{"formula": "Cu9 Ge1 In2", "sg": "No. 123", "xc": "PET-OMat-S (machine-learned potential)", "volume [Å³/atom]": 13.8}
{"formula": "Mg1 O12 V5", "sg": "No. 5", "case": "+2% [100] uniaxial strain", "xc": "GGA-PBEsol", "magnetic moment [μB/atom]": 0.17}